Simulation summary

AlGa2NP2 (I-4m2, tetragonal)
functional: DFT-HSE06
volume per atom: 17.0 A^3/atom

IrMg3Pt2Y3 (P-62m, hexagonal)
functional: DFT-HSE06
remark: doubtful: it includes the strain energy of another functional's geometry
E_form: -0.94 eV atom⁻¹

As5PY6 (C2/m, monoclinic), Ba dopant on an Y site (BaY) (site 1 of 2), 1 in 18
functional: DFT-r2SCAN
substitution energy: 2.47 eV

CdHg2STe3Zn (Amm2, orthorhombic)
functional: MACE-MPA-0 (machine-learned potential)
compression modulus: 39 GPa

C2O6RbTl (R-3, rhombohedral), neutral He interstitial (He_i), 40-atom cell
functional: HSE12
calculated maximum gap around the Fermi energy: 3.894 eV
calculated energy gap between occupied and unoccupied states: 3.894 eV

In2La3Mg3Pd, (10-10) thin film, about 13 Å thick (on the ordered crystal's own axes), with Al for the outermost In
functional: DFT-HSE06
workfunction: 2.92 eV

As6GaIn6P (P1, triclinic), neutral In vacancy (VIn) (site 4 of 6), 42-atom cell
functional: DFT-r2SCAN
remark: doubtful: the moment doesn't fit the electron count, so bands are partly filled on this k-mesh
total spin magnetic moment of the cell: 1.33 μB
largest local magnetic moment (spin contribution): 0.505 μB

GaHfPt (P-62c, hexagonal), Sc dopant on a Hf site (ScHf), 1 in 12
functional: MS1
remark: doubtful: it includes the strain energy of another functional's geometry
substitution energy: -0.34 eV

Hg2Zn3S5 (Imm2)
functional: Stillinger-Weber (force field)
lowest zone-center optical phonon frequency (negative if imaginary): 55.10 1/cm

S3Se2Zn5 (R3m, rhombohedral), P dopant on a S site (PS) (site 2 of 3), 16.7% P
functional: r²SCAN+D3(BJ)
remark: doubtful
calculated maximum gap around the Fermi energy: 0.923 eV

As4BrKO6 (P6/mmm, hexagonal), neutral As vacancy (VAs), 36-atom cell, from the pure elements
functional: DFT-r2SCAN
E_f: 6.20 eV

CuFeGa2Hf2Ir2 (P-4m2, tetragonal), Zr dopant on a Hf site (ZrHf), 12.5% Zr
functional: DFT-PBEsol
electronic DOS in a window of about ±0.4 eV centered on the Fermi energy: 0.468 states/eV per atom
spin polarization near the Fermi level: 20.56 %
total spin magnetic moment of the cell: 1.739 μB
largest local magnetic moment (spin contribution): 0.576 μB

Al3Ca3Ge2Zn (P-62m, hexagonal), (10-10)-oriented surface, 6.0 Å film
functional: r²SCAN+SOC
remark: doubtful: it includes the strain energy of another functional's geometry
surface energy per unit area: 1.07 J/m2

CuSbSn (P3m1, trigonal), (11-20)-oriented surface, 8.1 Å film
functional: DFT-HSE06
calculated band gap Eg: 0.00 eV

CN4Ta5 (P-6m2, hexagonal), F dopant on a N site (FN) (site 2 of 2), 1 in 16
functional: PET-MAD-S 1.6 (machine-learned potential)
substitution energy: 1.92 eV

strontium carbonate (P21/m, monoclinic)
functional: r²SCAN-L
harmonic mean of the directional hole effective masses: 2.103 mₑ

CoGaMo (F-43m, cubic), Mn dopant on a Co site (MnCo), 1 in 8
functional: DFT-r2SCAN
remark: doubtful: the moment doesn't fit the electron count, so bands are partly filled on this k-mesh
calculated energy gap between occupied and unoccupied states: 0.000 eV

hafnium(IV) selenide (R-3m, rhombohedral), 2D form, 4 layers
functional: HSE12
EA: 4.89 eV

Fe3NiPt2 (C2/m, monoclinic), (100)-oriented surface, 12.8 Å film
functional: TASK
electronic DOS in a window of about ±0.2 eV centered on the Fermi energy: 0.624 states/eV per atom
spin polarization near the Fermi level: -52.61 %
largest local magnetic moment (spin contribution): 3.346 μB

AgBi3Br2O4 (Amm2, orthorhombic)
functional: vdW-DF2
CBM effective mass: 0.41 mₑ

CoW (R-3m, rhombohedral), (11-20)-oriented surface, 4.0 Å film
functional: DFT-r2SCAN
mean NN distance: 2.381 Å
geometric slab thickness excluding atomic radii: 2.352 Å
shortest interatomic distance: 2.213 Å

CGe4La4NSc4 (Cmmm, orthorhombic)
functional: DFT-PBEsol
volume per atom: 21.9 A^3/atom

PdAu2Zn6 (C2/m), (100) surface, 16.7 Å film
functional: DFT-r2SCAN
electronic DOS in a window of about ±0.2 eV centered on the Fermi energy: 0.284 states/eV per atom

Pb2SeSn2Te3 (Cm, monoclinic)
functional: DFT-PBEsol
volume per atom: 31.0 A^3/atom